{"compound": "stishovite (SiO2)", "system": "(001) slab, 8.0 Å film", "method": "r²SCAN+D3(BJ)", "E_vac − E_CBM [eV]": 3.61, "expt.": "SiO2 (amorphous): electron affinity 0.9 eV (300 K, approximate)"}